Calculated properties

Crystal; Case; Method; Remark; Free-surface segregation energy from a substitutional site in bulk Ir (negative if bound) (solute on the TaN fracture surface) [eV]
interfacial Mn in the Ir(111)/Ta-TaN(0001) coincidence interface (Ta-terminated TaN, WC structure type); one solute atom per 1.02 nm², with TaN strained 2.7% and 2.7% to fit a 16:13 surface-cell match at 13.9° rotation; r²SCAN; "not checked against measurements; an idealized interface, with no sites tried inside the TaN; the host has moments that may be an artifact; the conductor would break within itself first"; 0.69